Calculations on bis(hexafluoroacetylacetonato)copper adsorbed on a full inhibitor layer of butanethiol (bound by BuSH → C4H9S* + ½ H2; 6.1 per nm²) on clean (111) surface of copper (1.48 nm² cell) with rev-vdW-DF2//r2SCAN+rVV10 (remark: not checked against measurements) yield a molecular ΔE_ads (negative for binding) of -1.08 eV.
With ωB97M-V//r2SCAN+rVV10, we obtain for trimethylindium adsorbed on a full inhibitor layer of butanethiol (bound by BuSH + OH* → C4H9S* + H2O; 3.3 per nm²) on amorphous HfO2 with 6.7 OH/nm² (1.19 nm² cell) (remark: not checked against measurements; one patch of a glass that a learned potential made) a molecular ΔE_ads (negative for binding) of -0.94 eV.
With RPBE//r2SCAN+rVV10, we obtain for H2O adsorbed on a full inhibitor layer of 1-hexyne (bound by BuCCH → C6H9* + ½ H2; 5.4 per nm²) on clean (110) surface of tungsten (1.48 nm² cell) (remark: r2SCAN+rVV10 missed its lab check on layers' densities and losses) a molecular ΔE_ads (negative for binding) of 0.28 eV.
With RPBE//r2SCAN+rVV10, we obtain for tris(cyclopentadienyl)lanthanum adsorbed on bare TiN(100) (1.16 nm² cell) (remark: not checked against measurements) a molecular ΔE_ads (negative for binding) of 0.89 eV.
With rev-vdW-DF2//r2SCAN+rVV10, we obtain for tricarbonyl(trimethylenemethane)ruthenium adsorbed on a full inhibitor layer of hexafluoroacetylacetone (enol) (bound by Hhfac → C5HO2F6* + ½ H2; 2.5 per nm²) on clean (0001) surface of ruthenium (1.57 nm² cell) (remark: not checked against measurements) a molecular ΔE_ads (negative for binding) of -0.36 eV.
With rev-vdW-DF2//r2SCAN+rVV10, we obtain for HfCl4 adsorbed on a full inhibitor layer of octylphosphonic acid (bound by OctPO3H2 + OH* → PC8H18O3* + H2O; 4.1 per nm²) on amorphous SiO2 with 4.1 OH/nm² (1.45 nm² cell) (remark: not checked against measurements; one patch of a glass that a learned potential made; the slab has a lower form) a molecular ΔE_ads (negative for binding) of -0.43 eV.